Calculated properties

compound & symmetry & functional & calculated band gap [eV] \\
\hline
Co2Cr & P2_1/m & PBEsol & 0.0 \\